[r2SCAN] Fe₂CoNi [No. 8], neutral iron vacancy (next to 9 Fe and 3 Ni), 36-atom supercell, referenced to the pure elements: formation energy = 1.63 eV
[sX-LDA] Ta2VO6 [P42/mnm] (remark: not the ground state): net magnetic moment = 0.33 μB/atom
[r2SCAN] Ti2CoIn [C2/m]: formation energy = -0.26 eV/atom
[r2SCAN] hcp metallic silver, substitutional lithium, 2.78% Li doping: lattice constant a = 2.896 Å, lattice constant c = 4.758 Å, mean distance from the doped site to its 12 nearest neighbours = 2.883 Å, change in volume per atom = -0.309 %
[HSE06] Cs₂CaCl₄ [No. 139]: density = 2.915 g/cm³, mean distance to the nearest neighbour = 2.929 Å, lattice constant a = 5.417 Å, lattice constant c = 17.38 Å, mean distance from Cl to its nearest neighbour = 2.722 Å
[HSE06] CaTiO₃ (calcium titanium trioxide) [No. 148], neutral calcium-on-titanium antisite, 40-atom supercell, referenced to the pure elements: formation energy = 7.29 eV
[PBEsol] V₃Pd₄ [No. 65], zinc-on-palladium substitution (15-fold site), 1/16 substitution: density of states within about 0.4 eV of the Fermi level = 0.815 states/eV per atom
[r2SCAN+D3(BJ)-ATM] LaZnIn [No. 157]: density of states within about 0.4 eV of the Fermi level = 0.615 states/eV per atom
[MACE-MPA-0+D3(BJ) (machine-learned potential)] BeZnTe₂ [No. 33]: volume = 25.3 Å³/atom
[optPBE-vdW] Pt₃Al [No. 221], gallium-on-platinum substitution, 1/24 substitution (remark: doubtful: it includes the strain energy of another functional's geometry): substitution energy = -0.82 eV
[rev-vdW-DF2] Pb4GeTe5 [I4], (110) surface, 7.1 Å film (remark: doubtful: it includes the strain energy of another functional's geometry): surface energy = 0.39 J/m2
[HSE06] TiNbMo [No. 156], tungsten-on-molybdenum substitution, 1/9 substitution (remark: doubtful: it includes the strain energy of another functional's geometry): substitution energy = 0.21 eV
[SOGGA11] Sr₅Pt₂Sn [No. 140] (remark: doubtful: it includes the strain energy of another functional's geometry): formation energy = -0.64 eV/atom
[HSE06] AgBiSnS4 [Imma], Sb substituting for Sn, 1 in 4 (remark: doubtful: it includes the strain energy of another functional's geometry): substitution energy = 1.15 eV
[r2SCAN] Ca₃WN₃(0001) surface [No. 176], 12.5 Å thick layer (remark: doubtful): density of states within about 0.2 eV of the Fermi level = 0.274 states/eV per atom
[r2SCAN+rVV10] GeSb2Se2Te2 [R-3m] (remark: doubtful: it includes the strain energy of another functional's geometry): formation energy = -0.02 eV/atom